DFT results

According to r2SCAN+U, VOF2 [P1] has a formation energy relative to the convex hull of 21 meV/atom and a D_calc of 3.49 g/cm3. When VOF2 (phase not stated) is measured, the density is 3.396 g/cm³ (293 K, pycnometry).

At the r2SCAN+rVV10 level, C10H13AgO2S2 [P-1] shows a B/G ratio of 2.05, a vl of 3.09 km s⁻¹, a transverse sound velocity of 1.68 km s⁻¹, a mean acoustic wave velocity of 1.87 km s⁻¹, a Debye temperature (ΘD) of 255 K and a lower limit of lattice thermal conductivity of 0.75 W/(m·K).

According to HSE, NaGaNbP3O12 [R3c] has a theoretical band gap Eg of 4.3 eV.

According to r²SCAN, Ga3Zr4Ge [Pmm2] has a NN Ga–Ga separation of 2.53 Å, a nearest-neighbour Ga–Ge distance of 2.58 Å, a nearest-neighbour Zr–Ga distance of 2.77 Å and a nearest-neighbour Zr–Ge distance of 2.79 Å.

At the HSE level, C2H10Ga2Ge4N2O12 [P-1] shows a theoretical band gap Eg of 5.7 eV.

At the HSE level, SnBiAgSe4 [Imma] shows a theoretical minimum direct band gap of 0.73 eV, a theoretical band gap in the presence of spin-orbit coupling of 0.17 eV and a theoretical Eg^dir (with SOC) of 0.72 eV.

At the r2SCAN+rVV10 level, ZrTl3Sb3S8 [R-3m] shows an electron effective mass in the ab plane of 0.21 m₀ and an effective mass of electrons along the crystallographic c axis of 0.19 m₀.

According to r²SCAN, PtMgY4 [F-43m] has a nearest-neighbour Y–Pt distance of 2.86 Å, a NN Mg–Mg separation of 3.11 Å and a nearest-neighbour Y–Mg distance of 3.36 Å.

At the r2SCAN+rVV10 level, HgP2 [P6_3/mmc] shows an electron occupation of the 5d subshell per mercury atom of 10, a VBM-referenced center of mass of the occupied Hg 5d partial DOS of -6.10 eV, an electron occupation of the 3p subshell per phosphorus atom of 3.3 and a VBM-referenced center of mass of the occupied P 3p partial DOS of -4.79 eV.

According to r²SCAN, PtPr2O4 [Cmce] has an enthalpy of formation of -2.7 eV per atom.

According to r2SCAN+rVV10, C18H13ClN2O2 [P-1] has an electron occupation of the 2p subshell per carbon atom of 2.7, a VBM-referenced center of mass of the occupied C 2p partial DOS of -4.99 eV, an electron occupation of the 1s subshell per hydrogen atom of 0.6, a VBM-referenced center of mass of the occupied H 1s partial DOS of -5.82 eV, an electron occupation of the 2p subshell per oxygen atom of 4.8 and a VBM-referenced center of mass of the occupied O 2p partial DOS of -3.37 eV.

According to r²SCAN, RhF3 [R-3c] has an average QTAIM charge of Rh of 1.72 e and an average QTAIM charge of F of -0.57 e.

At the r²SCAN level, Pd5ScS [P4/mmm] shows an electric field gradient Vzz at Sc of -0.05 ×10²¹ V/m², a Sc quadrupolar asymmetry parameter ηQ of 0.00, an absolute value of eQV_zz/h at the scandium nucleus of 0.246 MHz, a highest zero-field quadrupole resonance frequency of the Sc nuclei of 0.053 MHz, an electric field gradient Vzz at S of 3.19 ×10²¹ V/m² and a S quadrupolar asymmetry parameter ηQ of 0.00.

At the r2SCAN+rVV10 level, CdHCl3 [P2_1/m] shows an electron effective mass me* along the b direction of 0.41 m₀, a me* (2° from [101]) of 0.42 m₀ and a me* (17° from [10−1]) of 0.51 m₀.

At the r2SCAN shifted to the HSE06 gap level, BiLi3O4 [P4_2/mnm] shows an ordinary refractive index at 589 nm of 2.19 and an index of refraction for c-polarized light (589 nm) of 2.15.

According to r²SCAN, Cu2MgMnS4 [I-42m] (remark: metallic, and in good metals electrons carry most of the heat) has a B/G ratio of 3.94, a vl of 5.13 km s⁻¹, a transverse sound velocity of 2.23 km s⁻¹, a mean acoustic wave velocity of 2.52 km s⁻¹, a Debye temperature (ΘD) of 280 K and a lower limit of lattice thermal conductivity of 0.74 W/(m·K).